Crystal  Case  Theory  Remark  log10 permeability in mol/(m s Pa) at 25 °C (dilute-gas limit, median of 5 cells)  log10 permeability in mol/(m s Pa) at 200 °C (dilute-gas limit, median of 5 cells)  log10 permeability in mol/(m s Pa) at 400 °C (dilute-gas limit, median of 5 cells)  log10 permeability in mol/(m s Pa) at 900 °C (dilute-gas limit, median of 5 cells)
densified amorphous SiO2  one HCl molecule  transition-state theory on r2SCAN+rVV10  not checked against measurements; the glass is a bond-switching model; for the intact gas, which may also react with the glass; uncertain by an order of magnitude or more; a real film may be far more permeable; in some cells the top is approximate, as no saddle converged  -54.6  -40.4  -33.1  -25.7